DFT results

At the PBEsol level, LaSc3Se4O4 (space group C2) (remark: doubtful: the cell and its end members may not have kept one structure) shows a formation energy referenced to the Cmce phases of ScSeO and LaSeO of 26.53 meV/atom.
According to PBEsol, ScLa3Se4O4 (space group C2, #5) (remark: doubtful: the cell and its end members may not have kept one structure) has a formation energy referenced to the Cmce phases of ScSeO and LaSeO of 22.44 meV/atom.